First-principles data

* TaMo3S7Te (Cm, monoclinic), -1% equibiaxial strain in (100): r2SCAN+D3(BJ) strain energy Es 3.302 meV/atom, mean in-plane normal stress in the tension-positive convention -2.606 GPa
* MgCuO2 (P-6m2, hexagonal), (0001) biaxial strain, ε∥ = +2%, ε⊥ = 0: LDA (remark: doubtful) strain energy Es 8.182 meV/atom
* GeSi2O6 (C222, orthorhombic), (001) biaxial strain, ε∥ = -1.5%, ε⊥ = 0: rigid-ion Morse (force field) strain energy Es 5.703 meV/atom, mean in-plane normal stress in the tension-positive convention -4.189 GPa
* ordered W0.25Mo0.75N (P-6m2, hexagonal), +1.12% shear, axes [11-20] and [1-100]: PET-OMAD-S (machine-learned potential) strain energy Es 0.578 meV/atom, shear stress component 1.761 GPa
* SnCSi6 (P-42m, tetragonal), -1.5% equibiaxial strain in (001): GFN1-xTB (tight binding) strain energy Es 3.691 meV/atom, mean in-plane normal stress in the tension-positive convention -2.007 GPa
* B2CS (R3m), +1.2% biaxial strain in the (11-20) plane: PET-MAD-S 1.6 (machine-learned potential) strain energy Es 3.343 meV/atom, mean in-plane normal stress in the tension-positive convention 4.713 GPa
* TaW3Mo3 (Cm, monoclinic), -0.5% equibiaxial strain in (001): SevenNet-0 (machine-learned potential) strain energy Es 0.632 meV/atom, mean in-plane normal stress in the tension-positive convention -1.286 GPa
* ordered Ti0.5Zr0.5Te2 (P2/m, monoclinic), uniaxial [010] strain of +1.2%: rev-vdW-DF2 strain energy Es 0.788 meV/atom, applied uniaxial stress (σ > 0 for tension) 0.748 GPa